DFT results

We ran LAK on r2SCAN geometries on a Ga atom (bonded to 4 O at 1.81 to 1.87 Å) in low-density a-InGaZnO4 model with ρ = 4.75 g·cm⁻³ (quenched sample no. 7, free of defects) (remark: such values missed their lab check; a learned potential made the glass) and found that its C_Q(⁷¹Ga) is -12.3 MHz.